Simulation summary

- monoclinic Cu5RuO4 (C2/m): r2SCAN meta-GGA (remark: the magnetic order is undecided) largest local moment 0.71 μ_B, spontaneous magnetization 0.00 T, absolute value of the spin polarization at E_F 0.00 %, FM stabilisation energy against the most favourable competing order 0.0 meV per magnetic atom
- orthorhombic Ti2NiPd (Pmm2): r2SCAN meta-GGA (remark: the magnetic order is undecided) largest local moment 0.29 μ_B, spontaneous magnetization 0.00 T, absolute value of the spin polarization at E_F 0.00 %, FM stabilisation energy against the most favourable competing order -2 meV per magnetic atom